formula  space group  case  method  remark  substitution energy [eV]
TiNbMo  P3m1  W substituting for Mo, 1 in 9  vdW-DF2  doubtful: it includes the strain energy of another functional's geometry  0.2